wurtzite GaN with Be on 4.17% of the cation sites and Ge on 4.17% of the cation sites, stress-free, one quasi-random Ga44Be2Ge2N48 cell, single domain | PBEsol (remark: not checked against measurements) | piezoelectric constant e33 0.71 C/m2 | piezoelectric constant e31 -0.41 C/m2 | piezoelectric constant e15 -0.27 C/m2 | e31,eff of a substrate-clamped thin film -0.58 C/m2